Compound & System & Method & Remark & Result \\
\hline
thermal Rh ALD on Rh(111) using a CpRh(CO)2/O$_{3}$/H$_{2}$ pulse sequence & doses: 10 Pa for 2 s then 100 Pa for 10 s then 100 Pa for 10 s, with 5 s purges & a mean-field microkinetic model on optB88-vdW//rev-vdW-DF2 (worse than guessing on published processes) & this model missed its lab check; the model has no sink for the precursor's carbon, so any that stays limits growth; self-limited growth & net number of Rh atoms deposited per unit area per cycle at 100 °C 2.3 atoms/nm²; net number of Rh atoms deposited per unit area per cycle at 200 °C 11 atoms/nm²; net number of Rh atoms deposited per unit area per cycle at 300 °C 6.7 atoms/nm²; net number of Rh atoms deposited per unit area per cycle at 400 °C 4.3 atoms/nm² \\
thermal ALD of RhSi on Si-terminated MnP-type RhSi(011) (axes b < a < c) from RhF6, then SiH2Cl2 & doses: 10 Pa for 2 s then 100 Pa for 10 s, with 5 s purges & a mean-field microkinetic model on RPBE//rev-vdW-DF2 (worse than guessing on published processes) & this model missed its lab check; some by-products' volatility is assumed; saturation is unsure, as dense layers rebuild the surface; etching; that may be false, as this functional puts deposition too far uphill; etching may be this functional's error & net number of Rh atoms deposited per unit area per cycle at 400 °C -0.36 atoms/nm²; net number of Si atoms deposited per unit area per cycle at 400 °C -0.36 atoms/nm² \\